| crystal | space group | system | functional | remark | result |
|---|---|---|---|---|---|
| hexagonal zirconium nitride | P-62m, No. 189 | on the lattice of ZrO | r²SCAN | - | (ρλ)_c 10.12 10⁻¹⁶ Ω m² |
| rhombohedral strontium hexafluorogermanate | R-3m, No. 166 | - | PBEsol+U | - | average volume per atom 12.5 Å³/atom |
| orthorhombic LaAgPdAu | Pmmm, No. 47 | on the lattice of LaRhPdAu | r²SCAN | - | mean NN distance 2.903 Å; average of the 12 shortest interatomic distances from the Ag site 2.994 Å |
| TeSe2 | C2/m | - | r2SCAN+D4 | - | average volume per atom 28.5 Å³/atom |
| cubic LiPdIn2 | Fm-3m, No. 225 | - | PBEsol | - | average volume per atom 17.3 Å³/atom |
| C38-type manganese aluminum germanide | - | +2% uniaxial strain along [001], other dimensions held | r²SCAN | without LO-TO splitting | highest optical phonon frequency at Γ 323 1/cm |
| tetragonal WCo3Al2 | P4/mmm, No. 123 | -0.75% biaxial strain in the (001) plane | PBEsol | - | average volume per atom 11.6 Å³/atom |
| monoclinic MgPt2Si2 | C2/m, No. 12 | - | MACE-MPA-0 (machine-learned potential) | without LO-TO splitting | highest optical phonon frequency at Γ 391 1/cm |
| trigonal LaYCN2O2 | P3m1, No. 156 | - | r²SCAN | without LO-TO splitting | highest optical phonon frequency at Γ 2143 1/cm |
| orthorhombic Ti3Ta2NbMn3Ru3 | Cmm2, No. 35 | - | SOGGA | - | electronic DOS in a window of about ±0.4 eV centered on the Fermi energy 0.342 states/eV per atom; alloy formation enthalpy from the P4mm parent compounds TiNbMnRu and TiTaMnRu 0.2 meV/atom |
| rhombohedral Rb2YGaBr6 | R-3, No. 148 | on the lattice of Rb2ScGaBr6 | revTPSS | - | calculated direct gap Eg,dir 3.025 eV |
| tetragonal Ti3Ru | P4/mmm, No. 123 | - | PBEsol | - | ρ0λ within the basal plane 6.939 10⁻¹⁶ Ω m²; (ρλ)_c 11.18 10⁻¹⁶ Ω m²; ΔE relative to Immm 43.21 meV/atom |